TaMo7F48 in Immm by HSE06+D3 => calculated band gap 1.0 eV
LuInO3 in P63cm by DD-RSH-CAM with spin-orbit coupling => calculated band gap 4.5 eV
YAg16Ga7B8S32 in I-4, tetragonal by r2SCANh => calculated band gap 2.7 eV
BiAl2Se4 in P4/nnc, tetragonal by HSEsol => calculated band gap 3.0 eV
TbAs3S6 in P21/m, monoclinic by r2SCAN+rVV10 (remark: 4f levels left out) => calculated band gap 0.8 eV
Mg6FeO8 in Fm-3m by hybrid DFT (HSE06) => calculated band gap 1.3 eV
Sc2Pd3Ga in P-3m1, trigonal by DFT (r2SCAN) => calculated band gap 0.0 eV
BaIn2Te4 in Cccm, orthorhombic by HSE06+D3 => calculated band gap 1.6 eV
Y7NiNb8O32 in P1 by r2SCANh => calculated band gap 1.6 eV
In6WO12 in R-3, rhombohedral by DFT-PBEsol => calculated band gap 2.0 eV
In2TeS2 in I41md, tetragonal by hybrid DFT (HSE06) => calculated band gap 2.5 eV
Ti16Sn3MoO40 in P1 by hybrid DFT (HSE06) => calculated band gap 1.6 eV
Mg3ZnSe4 in Pmn21, orthorhombic by hybrid DFT (HSE06) => calculated band gap 3.3 eV
double perovskite Sr2NiUO6 by r2SCAN+U => calculated band gap 1.7 eV
CaYAlO4 in I4mm, tetragonal by DD-r2SCANH with spin-orbit coupling => calculated band gap 6.3 eV
Gd2W4O15 in P21/c, monoclinic by hybrid DFT (HSE06) => calculated band gap 5.5 eV